First-principles data

- ordered MgTe₀.₂₅Se₀.₇₅ in Pm3̄m, (111) plane strained biaxially by +2%, remaining dimensions unchanged: PBEsol+D3(BJ)-ATM strain energy 7.833 meV/atom, mean biaxial stress (tension positive) 2.863 GPa
- InGeGaTe₃ in I4mm, (100)-plane biaxial strain: +2%: r2SCAN+SOC strain energy 4.030 meV/atom, mean biaxial stress (tension positive) 1.212 GPa
- hexagonal WSi2 in P6222, +1% uniaxial strain along [1-100], other dimensions held: PBEsol strain energy 1.822 meV/atom, longitudinal stress in uniaxial tension (+) or compression (−) 4.312 GPa
- RbAsS₂ in Cc, (010)-plane biaxial strain: +1%: LDA strain energy 0.911 meV/atom, mean biaxial stress (tension positive) 0.486 GPa
- Au₂Ga₂Te₃Se in C2, (001)-plane biaxial strain: -3.6%: r²SCAN strain energy 17.96 meV/atom, mean biaxial stress (tension positive) -2.858 GPa
- WO3 in Pbcn, +1% uniaxial strain along [100]: PBEsol strain energy 0.048 meV/atom, longitudinal stress in uniaxial tension (+) or compression (−) 0.127 GPa
- ordered AlP₀.₄As₀.₆ in I4̄m2, (110)-plane biaxial strain: +1%: r²SCAN strain energy 1.704 meV/atom, mean biaxial stress (tension positive) 1.232 GPa
- CaIrO3-type MgGeO₃, (100)-plane biaxial strain: -0.5%: r²SCAN strain energy 0.683 meV/atom, mean biaxial stress (tension positive) -2.431 GPa
- magnesium thallium bismuth chloride MgTlBiCl₆ in P312, (112̄0) plane strained biaxially by +2.4%, remaining dimensions unchanged: PET-OMat-S (machine-learned potential) strain energy 3.713 meV/atom, mean biaxial stress (tension positive) 0.727 GPa
- GaB₂P₃ in P3m1, (0001)-plane biaxial strain: -0.8%: r²SCAN strain energy 1.827 meV/atom, mean biaxial stress (tension positive) -2.499 GPa
- white tin (Sn), -3.6% [100] uniaxial strain, lateral dimensions fixed: GFN1-xTB (tight binding) (remark: doubtful) strain energy -86.66 meV/atom, longitudinal stress in uniaxial tension (+) or compression (−) 5.355 GPa
- RbCdClBr₂ in P2₁/m, (001)-plane biaxial strain: +0.75%: r²SCAN strain energy 0.252 meV/atom, mean biaxial stress (tension positive) 0.162 GPa